Computed values

wurtzite aluminium nitride, O_i defect, charge -1, spin 1/2, about Cs symmetry, nucleus: Al with 4 N at 1.84 to 1.89 Å, 3.68 Å from the atom with the most spin, mean of 2 alike by DD-PBE0 on HSE06 geometries (remark: this charge is never the stable one; the isotropic part lacks core polarization) → a_iso(²⁷Al) 1.59 MHz, axial part b of the aluminum-27 hyperfine interaction (A∥ = A_iso + 2b) 1.05 MHz
alpha-aluminum(III) oxide, C_O defect, charge +3, spin 1/2, about C1 symmetry, nucleus: Al with 5 O at 1.76 to 2.07 Å and 1 C at 2.16 Å, 2.16 Å from the atom with the most spin by PBEsol on HSE06 geometries (remark: the isotropic part lacks core polarization) → a_iso(²⁷Al) 38.6 MHz, axial part b of the aluminum-27 hyperfine interaction (A∥ = A_iso + 2b) 4.95 MHz